Computed values

DD-r2SCANH gives GaScIn2N4 (#8) a calculated minimum direct band gap of 2.864 eV.
hybrid DFT (HSE06) gives In5Ga2As3P4 (#160) a calculated minimum direct band gap of 0.749 eV.
GW (G₀W₀@HSE06) predicts that CdI2-type SnSe2 (+3% biaxial strain in the (0001) plane, other dimensions held) has a calculated minimum direct band gap of 1.499 eV. Experiment gives unstrained SnSe2 (CdI2 type, P-3m1) a smallest direct gap of 1.97 eV (single crystal, 77 K, allowed direct transitions, optical absorption edge).
DFT (LDA) gives As4Se5 (#11) a calculated minimum direct band gap of 1.014 eV.
hybrid DFT (HSE06) gives ScIn4GaN6 (C2/m) a calculated minimum direct band gap of 1.576 eV.
GW (G₀W₀@HSE06) predicts that half-Heusler LiCaP has a calculated minimum direct band gap of 3.566 eV.
hybrid DFT (HSE06) predicts that AgBr3 (#166) has a calculated minimum direct band gap of 1.544 eV.
r2SCAN0 gives ordered Mg0.5Cd0.5Te (#160) (-3% uniaxial strain along [0001], other dimensions held) a calculated minimum direct band gap of 3.113 eV.
DD-r2SCANH predicts that AlGaSb2O8 (#3) (+1% biaxial strain in the (001) plane, other dimensions held) has a calculated minimum direct band gap of 4.684 eV.
PBEsol+D3(BJ) predicts that B4N3P (#6) has a calculated minimum direct band gap of 1.554 eV.
TASK gives Mg2Al2S2Se3 (#164) (-3% uniaxial strain along [1-100]) a calculated minimum direct band gap of 3.274 eV.
DFT-PBEsol gives Zr2Pt2GaAs (#122) a calculated minimum direct band gap of 1.151 eV.
DD-r2SCANH gives Ba2SnI6 (#12) a calculated minimum direct band gap of 3.923 eV.
mBJ gives SrCaAgAs (#216) a calculated minimum direct band gap of 0.508 eV.
DFT (r2SCAN) predicts that In3AlP2As2 (#38) (+1% uniaxial strain along [001]) has a calculated minimum direct band gap of 0.958 eV.
Hartree-Fock gives AlNbO4 (#65) a calculated minimum direct band gap of 11.59 eV.
GW (G₀W₀@r2SCAN) gives InAl3P2Sb2 (#8) (+2% biaxial strain in the (001) plane, other dimensions held) a calculated minimum direct band gap of 1.794 eV.
DFT (r2SCAN) predicts that Pt3ZnO6 (#65) has a calculated minimum direct band gap of 0.570 eV.
DD-PBE0 predicts that Ag2HgCl2Br2 (#5) (+3.38% shear strain between [001] and [010]) has a calculated minimum direct band gap of 3.302 eV.
rVV10 predicts that LiSr2AgO4 (#123) (-3% uniaxial strain along [001]) has a calculated minimum direct band gap of 0.573 eV.
DD-PBE0 predicts that Li3MoO3F3 (#146) has a calculated minimum direct band gap of 7.687 eV.
PBEsol+D3(BJ) predicts that InGa2N3 (#119) (+3% uniaxial strain along [001], other dimensions held) has a calculated minimum direct band gap of 0.513 eV.
hybrid DFT (HSE06) predicts that SnSiC (#164) (remark: doubtful) has a calculated minimum direct band gap of 0.350 eV.
evGW0@r2SCAN predicts that AgCNTe (#58) has a calculated minimum direct band gap of 3.343 eV.
hybrid DFT (HSE06) gives Zn2HfO4 (#12) a calculated minimum direct band gap of 4.546 eV.
DFT (r2SCAN) gives Ge3Si6C (Cm) (-1.5% uniaxial strain along [001]) a calculated minimum direct band gap of 0.534 eV.
GW (G₀W₀@PBEsol) gives ZnSiN2 (R-3m) (+2.4% uniaxial strain along [0001]) a calculated minimum direct band gap of 4.046 eV.
QSGW predicts that Sr2CaO3 (#164) has a calculated minimum direct band gap of 6.927 eV.
HISS gives Ga2Al3P4As (#44) a calculated minimum direct band gap of 2.583 eV.
hybrid DFT (HSE06) gives BaB2GeO6 (R-3) a calculated minimum direct band gap of 6.396 eV.
HISS predicts that PbSnTe2 (#160) (-2.4% uniaxial strain along [1-100]) has a calculated minimum direct band gap of 1.427 eV, an energy relative to the unstrained structure of 2.482 meV per atom and a stress along the uniaxial loading direction (positive for tension) of -0.939 GPa.
DFT (r2SCAN) predicts that MgCdSeTe (#160) (at 2 GPa) has a calculated minimum direct band gap of 1.599 eV.